Simulation summary

Within optB88-vdW//rev-vdW-DF2, the (101) surface of tetragonal niobium trialuminide (space group I4/mmm) (outer planes as cut: Al/Nb/Al/Al at depths of 0.0/0.9/1.8/2.6 Å, axes: 3.8 × 3.8 × 8.6 Å) (remark: not checked against measurements) is found to have a surface energy (at mid-range chemical potentials) of 2.38 J/m².
Within HSE06 (partly with r²SCAN force constants) + T-matrix, As on O's site in wurtzite BeO (space group P63mc) (charge -1) (remark: not checked against measurements; the defect's scattering is probably a little low; a weak resonance can come from the cell's size; the change in the bonds probably reaches beyond the atoms calculated) is found to have a resonant phonon-scattering frequency of 5.2 THz.
gaseous TiH3 (name: titanium trihydride) was studied in ωB97X-D3(BJ), where its Ti-H distance (center to ligand) equals 1.733 Å and its H-Ti-H angle equals 120 degrees.
Within PBE0-D3(BJ) on r²SCAN+rVV10 geometries, the reaction Zn-O + H2O → Zn-OH + H-O of one molecule with one Zn-O bond in amorphous InGaZnO4 network (at one 2.05 Å bond picked for a low transition state, with the attacked Zn bonded to 4 O, and the leaving O to 2 Ga and 2 Zn at angles of 99°, 113° and 126° to the bond) (remark: the same calculation in r2SCAN+rVV10 missed its lab check on reaction energies; a learned potential made the glass; other bonds change too; the search is unsure in glasses with a metal) is found to have a reaction energy (from the free gas and the empty glass, negative if favourable) of -0.24 eV.
Within B2GP-PLYP-D3(BJ)//ωB97X-D3(BJ), the EI fragmentation Mo(CO)2(NH3) + e⁻ → [NH3]⁺ + Mo(CO)2 + 2e⁻ (gas phase) (remark: not checked against measurements; a ground state's spin is unsure) is found to have a thermochemical threshold energy at 0 K of 11.50 eV.
Within r²SCAN+rVV10, ZrO2, antipolar o-phase (Pbca), Si on 3.12% of cation sites, 3.12% of O sites vacant and uncompensated (stress-free, one quasi-random Zr31SiO62 cell) is found to have a volume per cation site of 33.61 Å³.
the gas-phase reaction Mg(MeCp)2 → Mg(MeCp) + MeCp was studied in r²SCAN-D4//PBE0-D3(BJ) (remark: not checked against measurements), where its bond dissociation enthalpy at 298 K equals 312.0 kJ/mol.
A complex of an O dopant on a N site and H in an interstitial position in aluminum nitride (in its lowest form at each charge) was studied in DD-r²SCAN (remark: the pair may not be bound; not checked against measurements), where its relaxation volume (charge +2, Fermi level at the valence band top) equals 4.8 Å³, its relaxation volume (charge +2, Fermi level at the conduction band bottom) equals 18.9 Å³, its slope of the formation energy with tensile biaxial strain in the (001) plane (charge +2, Fermi level at the valence band top) equals 99 meV/%, its slope of the formation energy with tensile strain under uniaxial stress along [100] (charge +2, Fermi level at the valence band top, minimum over orientations) equals 28 meV/% and its slope of the formation energy with tensile strain under uniaxial stress along [100] (charge +2, Fermi level at the valence band top, maximum over orientations) equals 39 meV/%.